{"formula": "Mo1 Si1 V1", "sg": "P-62m", "case": "(10-10) facet, film 11.5 angstroms in thickness", "xc": "PBEsol", "density of states within about 0.2 eV of the Fermi level [states/eV per atom]": 0.757}
{"formula": "Mg1 Nb2 Rh3", "sg": "P4/mmm", "case": "(101) facet, film 11.2 angstroms in thickness", "xc": "PBEsol", "density of states within about 0.2 eV of the Fermi level [states/eV per atom]": 0.759}
{"formula": "Co1 Rh1 Ti1 Zn1", "sg": "F-43m", "xc": "LDA", "density of states within about 0.2 eV of the Fermi level [states/eV per atom]": 0.209, "mean Fermi velocity [10⁵ m/s]": 3.641}
{"formula": "Fe5Al6", "sg": "Immm", "case": "(001) surface, 5.9 Å film", "xc": "HISS", "density of states within about 0.2 eV of the Fermi level [states/eV per atom]": 0.233, "spin polarisation near the Fermi level [%]": -16.96, "largest spin moment on one atom [μB]": 2.825}
{"formula": "Ag1 Ta8", "sg": "I4/mmm", "case": "(110) facet, film 13.6 angstroms in thickness", "xc": "WC", "density of states within about 0.2 eV of the Fermi level [states/eV per atom]": 1.088}
{"formula": "S4 V1 W1", "sg": "Pmma", "case": "sheet, thickness 1 layer", "xc": "optB88-vdW", "density of states within about 0.2 eV of the Fermi level [states/eV per atom]": 0.488}
{"formula": "Al4 Cu1 Ni2", "sg": "R3m", "xc": "PBEsol", "density of states within about 0.2 eV of the Fermi level [states/eV per atom]": 0.451}
{"formula": "C1 Mg2 Rh6", "sg": "Fm-3m", "case": "(111) facet, film 18.1 angstroms in thickness", "xc": "r2SCAN+D3(BJ)", "density of states within about 0.2 eV of the Fermi level [states/eV per atom]": 0.718}
{"formula": "Cu3 Sn1", "sg": "I4/mmm", "case": "(100) facet, film 3.8 angstroms in thickness", "xc": "PBEsol", "remark": "doubtful", "density of states within about 0.2 eV of the Fermi level [states/eV per atom]": 0.435}
{"formula": "Mo4 Zr1", "case": "(100) film, approx. thickness: 7 Å, orientation: {210} (parent cubic basis), substitution: W for outermost Mo", "xc": "PBEsol", "density of states within about 0.2 eV of the Fermi level [states/eV per atom]": 0.889}
{"formula": "Ba3 O1", "sg": "Cmme", "xc": "r2SCAN", "density of states within about 0.2 eV of the Fermi level [states/eV per atom]": 1.054}
{"formula": "Pt1 V2", "sg": "I4/mmm", "case": "(110) facet, film 9.3 angstroms in thickness", "xc": "PBEsol", "density of states within about 0.2 eV of the Fermi level [states/eV per atom]": 1.292}
{"formula": "Ag1 Ca1 Ge2", "sg": "Pnma", "case": "(110) facet, film 9.2 angstroms in thickness", "xc": "HSE06", "remark": "doubtful", "density of states within about 0.2 eV of the Fermi level [states/eV per atom]": 0.244}
{"formula": "Co2 Si1 Zn1", "sg": "P4/mmm", "xc": "LDA", "density of states within about 0.2 eV of the Fermi level [states/eV per atom]": 0.542, "mean Fermi velocity [10⁵ m/s]": 3.044}
{"formula": "Ir3Zn", "sg": "P-6m2", "case": "(11-20) surface, 4.1 Å film", "xc": "MVS", "density of states within about 0.2 eV of the Fermi level [states/eV per atom]": 0.731}
{"formula": "MgYAuAg", "case": "(110) film, about 7 Å thick", "xc": "TM", "density of states within about 0.2 eV of the Fermi level [states/eV per atom]": 0.634}